Simulation summary

bare W(110), bis(cyclopentadienyl)dimethylhafnium adsorbed on a full inhibitor layer of butanal (bound by butanal → C4H7O* + ½ H2; 4.0 per nm²), less one molecule per cell,, 1.48 nm² cell | transition-state theory on r2SCAN+rVV10 (remark: not checked against measurements; with estimated vibrations) | Arrhenius activation energy of molecular desorption (250 °C): 0.83 eV | log10 of the prefactor of molecular desorption in s⁻¹ (250 °C): 17.8 | log10 of the rate constant of molecular desorption in s⁻¹ (150 °C): 7.9 | log10 of the rate constant of molecular desorption in s⁻¹ (250 °C): 9.8 | log10 of the rate constant of molecular desorption in s⁻¹ (350 °C): 11.1
amorphous Al2O3 with 7.2 OH per nm², Mo(CO)6 adsorbed on a full inhibitor layer of (dimethylamino)dimethyl(octyl)silane (bound by SiMe2(nOct)(NMe2) + H* → SiC10H23* + C2H7N; 2.7 per nm²), less one molecule per cell,, 1.11 nm² cell | transition-state theory on HSE06-D3(BJ)//r2SCAN+rVV10 (remark: not checked against measurements; one patch of a glass that a learned potential made; the slab has a lower form; with estimated vibrations) | Arrhenius activation energy of molecular desorption (250 °C): 0.51 eV | log10 of the rate constant of molecular desorption in s⁻¹ (150 °C): 10.3 | log10 of the rate constant of molecular desorption in s⁻¹ (250 °C): 11.5 | log10 of the rate constant of molecular desorption in s⁻¹ (350 °C): 12.3
bare Ru(0001), (1,3-cyclohexadiene)(p-cymene)ruthenium adsorbed on a full inhibitor layer of (dimethylamino)trimethylsilane (bound by SiMe3(NMe2) → SiC5H14N* + ½ H2; 1.9 per nm²), less one molecule per cell,, 1.57 nm² cell | transition-state theory on rev-vdW-DF2//r2SCAN+rVV10 (remark: not checked against measurements; with estimated vibrations) | Arrhenius activation energy of molecular desorption (250 °C): 1.78 eV | log10 of the rate constant of molecular desorption in s⁻¹ (150 °C): -1.4 | log10 of the rate constant of molecular desorption in s⁻¹ (250 °C): 2.6 | log10 of the rate constant of molecular desorption in s⁻¹ (350 °C): 5.4
a-Si3N4 slab terminated by NH2 (4.3 nm⁻²) and NH (4.3 nm⁻²), methoxo(methyl)bis(methylcyclopentadienyl)hafnium adsorbed on a full inhibitor layer of acetic acid (bound by AcOH + NH2* → C2H3O2* + NH3; 4.3 per nm²), 1.16 nm² supercell | transition-state theory on optB88-vdW//r2SCAN+rVV10 (remark: not checked against measurements; one patch of a glass that a learned potential made; the slab has a lower form; with estimated vibrations) | Arrhenius activation energy of molecular desorption (250 °C): 1.00 eV | log10 of the rate constant of molecular desorption in s⁻¹ (150 °C): 6.8 | log10 of the rate constant of molecular desorption in s⁻¹ (250 °C): 9.1 | log10 of the rate constant of molecular desorption in s⁻¹ (350 °C): 10.7
Cu2O(100) model of the Cu native oxide, with 5.6 bridging OH sites per nm², WF6 adsorbed, 1.43 nm² supercell | transition-state theory on optB88-vdW//r2SCAN+rVV10 (remark: not checked against measurements) | Arrhenius activation energy of molecular desorption (250 °C): 0.51 eV | log10 of the rate constant of molecular desorption in s⁻¹ (150 °C): 10.8 | log10 of the rate constant of molecular desorption in s⁻¹ (250 °C): 12.0 | log10 of the rate constant of molecular desorption in s⁻¹ (350 °C): 12.8
clean molybdenum (110) surface, pinacolborane adsorbed, 1.12 nm² supercell | transition-state theory on rev-vdW-DF2//r2SCAN+rVV10 (remark: this method missed its lab check on desorption) | Arrhenius activation energy of molecular desorption (250 °C): 1.80 eV | log10 of the rate constant of molecular desorption in s⁻¹ (150 °C): -3.9 | log10 of the rate constant of molecular desorption in s⁻¹ (250 °C): 0.2 | log10 of the rate constant of molecular desorption in s⁻¹ (350 °C): 3.0 | log10 of the rate constant of molecular desorption in s⁻¹ (450 °C): 4.9
OH-terminated amorphous SiO2 (4.1 OH nm⁻²), CF3C2H4SH adsorbed, 1.45 nm² supercell | transition-state theory on optB88-vdW//r2SCAN+rVV10 (remark: not checked against measurements; one patch of a glass that a learned potential made; the slab has a lower form) | Arrhenius activation energy of molecular desorption (250 °C): 0.84 eV | log10 of the rate constant of molecular desorption in s⁻¹ (150 °C): 7.3 | log10 of the rate constant of molecular desorption in s⁻¹ (250 °C): 9.2 | log10 of the rate constant of molecular desorption in s⁻¹ (350 °C): 10.5 | log10 of the rate constant of molecular desorption in s⁻¹ (450 °C): 11.4
pristine amorphous HfO2, (dimethylamino)trimethylsilane adsorbed, 1.19 nm² supercell | transition-state theory on ωB97M-V//r2SCAN+rVV10 (remark: not checked against measurements; one patch of a glass that a learned potential made) | Arrhenius activation energy of molecular desorption (250 °C): 1.77 eV | log10 of the rate constant of molecular desorption in s⁻¹ (150 °C): -2.1 | log10 of the rate constant of molecular desorption in s⁻¹ (250 °C): 2.0 | log10 of the rate constant of molecular desorption in s⁻¹ (350 °C): 4.7 | log10 of the rate constant of molecular desorption in s⁻¹ (450 °C): 6.7